Calculated properties

1. scheelite-type CaMoO4 [I41/a], (101) surface, 14.2 Å film: DFT-r2SCAN EA 2.45 eV
2. monoclinic Pt$_3$S$_2$Se$_3$Te [Cm], 2D form, thickness of 3 layers: HSE06+D3(BJ) (remark: doubtful) ionization potential 4.82 eV
3. pyrochlore-type In$_2$O$_7$Si$_2$: DD-RSH-CAM calculated largest energy gap near the Fermi level 5.257 eV, calculated E$_{LUMO}$ − E$_{HOMO}$ 5.257 eV
4. hexagonal Ag$_2$Ti [P6/mmm]: AM05 density of states within about 0.4 eV of the Fermi energy 0.827 states/eV per atom
5. orthorhombic B$_2$GaP$_3$ [Imm2]: r2SCAN+SOC calculated band gap 0.68 eV
6. tetragonal PPd$_5$Sn [P4/mmm]: LDA (VWN) density of states within about 0.4 eV of the Fermi energy 0.416 states/eV per atom
7. (101)-oriented tetragonal AgAl$_3$ surface [P4/nmm], film thickness 11.3 Å: DFT-HSE06 (remark: doubtful) density of states within about 0.2 eV of the Fermi energy 0.313 states/eV per atom
8. rhombohedral Ca$_2$CuPt$_3$ [R$\bar{3}$m]: optB86b-vdW density of states within about 0.4 eV of the Fermi energy 0.499 states/eV per atom
9. Mg4RhCu [I422]: PET-MAD-S 1.6 (machine-learned potential) bulk modulus K 63 GPa
10. (101)-oriented tetragonal FeRhTa$_4$ surface [P4/mcc], film thickness 7.8 Å: optB86b-vdW (remark: doubtful: it includes the strain energy of another functional's geometry) E$_{surf}$ 2.91 J m-2
11. (110)-oriented orthorhombic BCoNi$_2$ surface [Cmcm], film thickness 12.9 Å: DFT-r2SCAN density of states within about 0.2 eV of the Fermi energy 0.659 states/eV per atom, electron spin polarization in an energy window around E$_F$ -44.57 %, largest local spin magnetic moment μ$_{spin}$ 1.914 μ_B
12. (100)-oriented monoclinic ClNaO$_2$ surface [C2/c], film thickness 5.8 Å: DFT-HSE06 calculated band gap 4.93 eV